At the r2SCAN+rVV10 level, a Mo(111)/BaF2(111) junction (remark: this method failed a lab check: work of separation) shows a work of separation of 1.33 J m-2.

According to r2SCAN+rVV10, a bcc W(100)/AlGaN2(010) [wurtzite (10-10)] junction has a shortest distance across the interface of 2.04 Å and an interface dipole potential of -0.201 eV.

According to HSE06 with spin–orbit coupling, In0.0625Ga0.9375As0.5625Sb0.4375/In0.1875Al0.75Ga0.0625As0.6875Sb0.3125 on InP(001) has a conduction band offset Ec(In0.1875Al0.75Ga0.0625As0.6875Sb0.3125) − Ec(In0.0625Ga0.9375As0.5625Sb0.4375) of 0.560 eV, a valence band offset Ev(In0.0625Ga0.9375As0.5625Sb0.4375) − Ev(In0.1875Al0.75Ga0.0625As0.6875Sb0.3125) of 0.406 eV, a theoretical bandgap of In0.0625Ga0.9375As0.5625Sb0.4375 of 0.648 eV and a theoretical bandgap of In0.1875Al0.75Ga0.0625As0.6875Sb0.3125 of 1.61 eV.

At the r2SCAN+rVV10 level, a SrHfO3(001)/InGaAs2(100) [zincblende (110)] junction, coincidence cell 3 shows a work of separation of 1.33 J m-2, a shortest distance across the interface of 1.94 Å and an interface dipole potential of -1.84 eV.

According to r2SCAN+rVV10 with HSE06 band edges, Fm-3m MgO(100) on Pca21 PtGeSe(010) has a valence band offset Ev(MgO) − Ev(PtGeSe) of -0.772 eV and a conduction band offset Ec(MgO) − Ec(PtGeSe) of 5.02 eV.

According to r2SCAN+rVV10, Pm-3m FeCo(110) on Fm-3m ThO2(110) (remark: this method failed a lab check: work of separation) has a work of separation of 1.73 J m-2.

At the r2SCAN+rVV10 with HSE06 band edges level, the GaAs(110)/SiGe(110) interface shows a valence band offset Ev(GaAs) − Ev(SiGe) of -0.273 eV and a conduction band offset Ec(GaAs) − Ec(SiGe) of 0.0247 eV.

According to r2SCAN+rVV10, Im-3m Mo(111) on P63/mmc Pt2Si3(0001) has a work of separation of 4.23 J m-2, a shortest distance across the interface of 2.45 Å and a work function difference (Mo minus Pt2Si3) of -0.412 eV.

According to r2SCAN+rVV10, a WN(0001)/Rb2Te(111) junction has a shortest distance across the interface of 2.73 Å and an interface dipole potential of 3.68 eV.

At the r2SCAN+rVV10 with HSE06 band edges level, the KMgF3(100)/LiF(100) interface shows a valence band offset Ev(KMgF3) − Ev(LiF) of -0.0549 eV and a conduction band offset Ec(KMgF3) − Ec(LiF) of -2.11 eV.

According to r2SCAN+rVV10, a Ca2GeO4(100)/Bi2O2Se(112) junction has a work of separation of 1.26 J m-2, a shortest distance across the interface of 2.29 Å and an interface dipole potential of -1.60 eV.

At the r2SCAN+rVV10 level, a TmTl(100)/LiI(100) junction (remark: this method failed a lab check: work of separation) shows a work of separation of 0.565 J m-2.

According to r2SCAN+rVV10 with HSE06 band edges, the SnO2(110)/BAs(110) interface has a valence band offset Ev(SnO2) − Ev(BAs) of -2.74 eV and a conduction band offset Ec(SnO2) − Ec(BAs) of -1.65 eV.

At the r2SCAN+rVV10 level, P4/nmm TaMoN(001) on Fm-3m VN(100) shows a work of separation of 1.24 J m-2, a shortest distance across the interface of 2.50 Å and a work function difference (TaMoN minus VN) of -1.04 eV.

At the r2SCAN+rVV10 with HSE06 band edges level, Fm-3m NaCl(100) on Immm RbO(011) shows a valence band offset Ev(NaCl) − Ev(RbO) of -3.97 eV and a conduction band offset Ec(NaCl) − Ec(RbO) of -0.780 eV.

According to DFT (r2SCAN), hexagonal YMgIr(0001) surface [P-62m] has an E_surf of 1.40 J m-2.

At the DFT (r2SCAN) level, Cd on top of GaP(001) shows an interfacial energy of 0.765 J m-2.

At the r2SCAN+rVV10 level, R-3m PtCoO2(11-20) on P42/mnm MgSb2O6(100) (remark: this method failed a lab check: work of separation) shows a work of separation of 1.37 J m-2.

According to r2SCAN+rVV10, a CaS(100)/CdCl2(0001) junction has a work of separation of 0.227 J m-2, a shortest distance across the interface of 3.29 Å and an interface dipole potential of 0.237 eV.

According to DFT (r2SCAN), tetragonal Zn8TeSe2S5 [I-4] has a density ρ of 4.71 g/cm³ and an E_coh of 2.99 eV per atom.

At the r2SCAN+rVV10 with HSE06 band edges level, the RbCl(100)/Na2HgO2(001) interface shows a valence band offset Ev(RbCl) − Ev(Na2HgO2) of -2.27 eV and a conduction band offset Ec(RbCl) − Ec(Na2HgO2) of 1.23 eV.

According to a dielectric-dependent hybrid with spin–orbit coupling, the interface of β-Al0.25In0.25Ga1.5O3 with β-Ga1.25Al0.75O3 grown on β-Ga2O3(010) has a conduction band offset Ec(β-Ga1.25Al0.75O3) − Ec(β-Al0.25In0.25Ga1.5O3) of 0.757 eV, a theoretical bandgap of β-Al0.25In0.25Ga1.5O3 of 5.02 eV and a theoretical bandgap of β-Ga1.25Al0.75O3 of 5.78 eV.

At the r2SCAN+rVV10 with HSE06 band edges level, the BiOBr(001)/AlInP2(001) [zincblende (100)] interface shows a valence band offset Ev(BiOBr) − Ev(AlInP2) of -2.79 eV and a conduction band offset Ec(BiOBr) − Ec(AlInP2) of -2.18 eV.

According to DFT (r2SCAN), ZrH3 [Pm-3n] has a modulus of rigidity (G) of 71 GPa and an elastic modulus of 183 GPa.